First-principles data

tetragonal Ru₃V₅ (P4/mmm) was studied in PBEsol (remark: without LO-TO splitting), where its maximum zone-center phonon frequency (no LO-TO splitting) equals 324 cm^-1. Within SevenNet-l3i5 (machine-learned potential), tetragonal Y₂BaS₂ (I4/mmm) (remark: doubtful: it relaxed to a cell whose proportions differ from the given one's by over 8%; without LO-TO splitting) is found to have a maximum zone-center phonon frequency (no LO-TO splitting) of 311 cm^-1. tetragonal GaCo₂Mn₄Si (P4̄m2) was studied in PET-OMat-S (machine-learned potential) (remark: without LO-TO splitting), where its maximum zone-center phonon frequency (no LO-TO splitting) equals 340 cm^-1. Within MACE-MPA-0 (machine-learned potential), cubic Ga₄LaCa (F4̄3m) (remark: without LO-TO splitting) is found to have a maximum zone-center phonon frequency (no LO-TO splitting) of 175 cm^-1. Within PET-OMat-S (machine-learned potential), hexagonal Au₇Mo (P6̄m2) (remark: without LO-TO splitting) is found to have a maximum zone-center phonon frequency (no LO-TO splitting) of 174 cm^-1. RbVN2 (Fd-3m) was studied in PBEsol (remark: without LO-TO splitting), where its maximum zone-center phonon frequency (no LO-TO splitting) equals 1072 cm^-1. trigonal CsGeBiI₆ (P312) was studied in vdW-DF-C09 (remark: doubtful: it relaxed to a cell whose proportions differ from the given one's by over 8%; without LO-TO splitting), where its maximum zone-center phonon frequency (no LO-TO splitting) equals 151 cm^-1. rhombohedral MoSc₂S (R3̄m) was studied in MACE-MPA-0 (machine-learned potential) (remark: without LO-TO splitting), where its maximum zone-center phonon frequency (no LO-TO splitting) equals 266 cm^-1. Within r2SCAN, trigonal ordered MgS₀.₂₅Te₀.₇₅ (P3m1) (remark: without LO-TO splitting) is found to have a maximum zone-center phonon frequency (no LO-TO splitting) of 370 cm^-1. orthorhombic Al₆Rh₂CuCo₂Ru (Pmm2) was studied in PET-OMat-S (machine-learned potential) (remark: without LO-TO splitting), where its maximum zone-center phonon frequency (no LO-TO splitting) equals 418 cm^-1. monoclinic C₄H₃Cl₂NS (P2₁/c) (P = 3 GPa) was studied in PET-OMAD-S+D3(BJ) (machine-learned potential) (remark: without LO-TO splitting), where its maximum zone-center phonon frequency (no LO-TO splitting) equals 3162 cm^-1. Within SevenNet-l3i5 (machine-learned potential), monoclinic RhLi₂Na₂O₄ (C2/m) (remark: without LO-TO splitting) is found to have a maximum zone-center phonon frequency (no LO-TO splitting) of 594 cm^-1.